[SOGGA] ZrRh₂Cu [P4/mmm], neutral carbon interstitial, calculated in a cell of 32 atoms: density of states within about 0.4 eV of the Fermi level = 0.434 states/eV per atom
[r²SCAN+SOC] CaPt₄Au₈ [C2/m], neutral gold self-interstitial, calculated in a cell of 26 atoms: density of states within about 0.4 eV of the Fermi level = 0.419 states/eV per atom
[DFT-r2SCAN] SnGe₂ [Imma]: computed band gap = 0.00 eV
[SOGGA] Nb₅Te₄ [I4/m], (110) slab, 14.5 Å thick: density of states within about 0.2 eV of the Fermi level = 0.579 states/eV per atom
[r²SCAN+SOC] V₇Sn [I4/mmm], (100) slab, 4.3 Å thick (remark: doubtful: it includes the strain energy of another functional's geometry): surface energy = 2.21 J/m2
[DFT-HSE06] TiNi₂Al₅ [I4/mmm], neutral vacancy on the aluminum sublattice (13-fold site), relative to the pure elements, supercell of 32 atoms (remark: doubtful: it includes the strain energy of another functional's geometry): defect formation energy = 2.77 eV
[DFT (LDA)] MoPAs [C2/m], neutral Mo-on-As antisite, 36-atom cell: density of states within about 0.4 eV of the Fermi level = 0.417 states/eV per atom
[SevenNet-l3i5+D3(BJ) (machine-learned potential)] AsP₃ [Cm], tin at the arsenic position, 1 of 12 replaced: substitution energy = 0.00 eV